A neutral B vacancy in Ga2Al3BAs6 (Cm) (72-atom cell) was studied in r2SCAN meta-GGA, where its average outward movement of the atoms coordinating the defect site equals 0.167 Å and its maximum host-atom displacement Δr_max equals 0.411 Å.

Within DFT (PBEsol), the neutral V_P defect (6-fold site) in FeCo6P4 (P-6m2) (33 atoms per supercell) (remark: not the ground state) is found to have an average outward movement of the atoms coordinating the defect site of 0.021 Å and a maximum host-atom displacement Δr_max of 0.697 Å.